Computed values

compound  symmetry  theory  result
PuBa$_{2}$Rb$_{3}$O$_{6}$  No. 12  DFT (r2SCAN)  energy separation to the next valence band of the same spin 0.00 eV
TmCeTl$_{2}$Se$_{4}$  No. 10  r2SCAN+rVV10  energy separation to the next valence band of the same spin 0.54 eV; absolute VBM↑–VBM↓ separation 0.53 eV